rhombohedral F6NiPd (01-12) (R-3, No. 148), terminated by half a plane of F, with 2 F and NiPd beneath; r2SCAN+U; μ_loc (topmost Ni atoms) 1.71 μ_B
rhombohedral CdGa4P4S (R3m, No. 160), hydrogen at an interstitial site, Δμ at the growth limit of lowest defect ΔHf; r2SCAN with HSE06 band edges; formation energy (charge +1, Fermi level at VBM) 0.81 eV; formation energy (charge -1, Fermi level at VBM) 3.42 eV
rhombohedral Ir2La3 (0001) (R-3, No. 148), terminated by half a plane of La, with 3 La beneath; r²SCAN; La surface-atom displacement along the outward normal, referenced to the slab center 0.03 angstrom
rhombohedral As4CdIn4Se (R3m, No. 160), magnesium substitutional on indium, 3a position (0, 0, 0.6), optimal growth conditions for forming this defect; r2SCAN+rVV10 with HSE06 band edges; ΔHf (EF = E_VBM + Eg/2) 0.64 eV
Ca0.4Sr0.6Ni4O8 (R-3m), random alloy; r2SCAN+U; mixing energy 3.1 meV per atom; interaction parameter of mixing Ω_mix 0.168 eV per shared site; net magnetic spin moment μ_spin 0.00 μB per atom; D_calc 4.43 g/cm^3; unit-cell volume increase over the Vegard value 0.1 %
tetragonal Ge2InSr5 (001) (I4/mcm, No. 140), terminated by half a plane of In, with 2 Sr beneath; r²SCAN; work function 3.23 eV
tetragonal Cu2O4Sr (I41/a, No. 88), vacant copper site; r2SCAN with HSE06 band edges (remark: further charges may be stable); photoluminescence linewidth at 300 K for recombination of a conduction-band electron with the defect in charge state +2 0.23 eV
monoclinic CuGeP3Si (100) (Cm, No. 8), CuP-terminated, with SiP beneath; r²SCAN; work function 5.51 eV